Calculated properties

compound & symmetry & case & method & remark & result \\
\hline
TiZr$_{2}$C$_{3}$ & I4/mmm & neutral Zr vacancy, 30-atom supercell, elemental reference states & r2SCAN+SOC & doubtful: it includes the strain energy of another functional's geometry & ΔE$_{f}$ 9.39 eV \\
NiVLaP$_{2}$ & I$\bar{4}$m2 & (100) slab, 7.6 Å thick film & DFT-HSE06 & - & conduction band minimum below the vacuum level 3.66 eV \\